Simulation summary

Task: estimate the LAK on r²SCAN geometries result for a Ga atom (bonded to 4 O; 2.62 Å from the defect) at interstitial H (charge +1; as a hydroxyl; nearest metals Zn at 2.3 Å, In at 2.6 Å, Ga at 2.6 Å, Zn at 2.7 Å and In at 3.0 Å) in amorphous InGaZnO4 (cooled at 270 K/ps) (remark: such values missed their lab check; a learned potential made the glass).
Answer: ⁷¹Ga quadrupole coupling constant (C_Q) 19.5 MHz